Crystal; Space group; Case; Functional; Result
ordered TaWS3.5Se0.5; No. 156; point defect Se_{S}[0] (site 3 of 7), 36-atom cell; PBE+D3(BJ); DOS within ~0.4 eV of EF 0.325 states/eV per atom
TiSSe; No. 156; point defect V_{Ti}[0], 27-atom cell, from the pure elements; LDA; energy of formation 6.2 eV